Calculated properties

Q: What does PBEsol give for the magnesium cadmium zinc sulfide MgCd$_2$ZnS$_4$ in Pm (+1.2% isotropic strain within the (001) plane)?
A: The effective mass of electrons is 0.17 m₀.

Task: estimate the r2SCAN result for the lithium tantalum niobium oxide Li$_2$TaNbO$_6$ in R$\bar{3}$.
Answer: effective mass of electrons 0.65 m₀

Q: What does LDA give for the tin strontium hafnium oxide SnSrHf$_2$O$_6$ in P4/mmm?
A: The effective mass of electrons is 0.63 m₀.

Task: estimate the AM05 result for the tin tungsten oxide SnWO$_5$ in Cc (-3% uniaxial deformation along [010], cell otherwise fixed) (remark: doubtful).
Answer: effective mass of electrons 1.32 m₀

Task: estimate the PBEsol result for Hf$_2$SnSiO$_8$ in I$\bar{4}$m2 (-4.5% isotropic strain within the (110) plane).
Answer: effective mass of electrons 0.55 m₀

Task: estimate the PBEsol result for rhombohedral cadmium metastannate (+2.4% uniaxial deformation along [0001], cell otherwise fixed).
Answer: effective mass of electrons 0.16 m₀

Q: What does r2SCAN give for the lanthanum scandium aluminum oxide LaScAl$_2$O$_6$ in I$\bar{4}$2m?
A: The effective mass of electrons is 1.31 m₀.

Q: What does PBEsol give for ordered Sc$_{0.6}$In$_{0.4}$N in R$\bar{3}$m (under uniaxial strain of -1.2% in the [0001] direction)?
A: The effective mass of electrons is 0.62 m₀.

Q: What does PBEsol give for the yttrium scandium indium nitride YSc$_2$In$_3$N$_6$ in P3m1?
A: The effective mass of electrons is 0.50 m₀.

Q: What does PBE give for ordered AlP$_{0.875}$As$_{0.125}$ in R3m?
A: The effective mass of electrons is 0.33 m₀.

Q: What does PBEsol give for a two-dimensional crystal of W$_2$Se$_3$O?
A: The effective mass of electrons is 0.76 m₀.

Task: estimate the PBE+D4 result for the gallium aluminum arsenide Ga$_5$AlAs$_6$ in R3.
Answer: effective mass of electrons 0.03 m₀

Task: estimate the WC result for Mg$_3$ZnS$_3$Se in Pmm2 (-3% biaxial strain in (001), no Poisson relaxation).
Answer: effective mass of electrons 0.22 m₀

Task: estimate the GLLB-SC result for BaMgSTe in R3m.
Answer: effective mass of electrons 0.45 m₀

Q: What does r²SCAN+D4 give for disodium metasilicate in Cmc2$_1$?
A: The effective mass of electrons is 0.47 m₀.

Q: What does rev-vdW-DF2 give for ordered GeS$_{0.25}$Se$_{0.75}$ in Pmc2$_1$?
A: The effective mass of electrons is 0.24 m₀.

Q: What does WC give for the scandium indium gallium oxide Sc$_2$InGaO$_6$ in P$\bar{3}$m1?
A: The effective mass of electrons is 0.29 m₀.

Q: What does PBE give for ordered Zr$_{0.25}$Ti$_{0.75}$O$_2$ in Cmmm (shear strain of +1.5% between the [100] and [010] directions) (remark: doubtful)?
A: The effective mass of electrons is 0.95 m₀.

Q: What does PBEsol give for MgLa2TiO6 in P21/c (at 12 GPa)?
A: The effective mass of electrons is 1.86 m₀.

Task: estimate the PBEsol result for AlH3 in R-3c (+2% uniaxial strain along [0001]).
Answer: effective mass of electrons 0.31 m₀

Task: estimate the PBEsol result for LaNbN$_2$Br$_2$ in Pmm2.
Answer: effective mass of electrons 0.61 m₀

Task: estimate the GFN1-xTB (tight binding) result for h-boron nitride (+1.6% uniaxial deformation along [1$\bar{1}$00], cell otherwise fixed).
Answer: effective mass of electrons 0.72 m₀

Q: What does LDA give for columbite-type stannic oxide?
A: The effective mass of electrons is 0.13 m₀.
Experiment gives SnO2 (P42/mnm) an electron mass of 0.3 m_e (density-of-states).

Task: estimate the LDA result for 15R-zinc(II) sulfide (-1% isotropic strain within the (0001) plane).
Answer: effective mass of electrons 0.15 m₀
In experiments on unstrained ZnS (phase not stated), the electron mass is 0.28 m_e (300 K).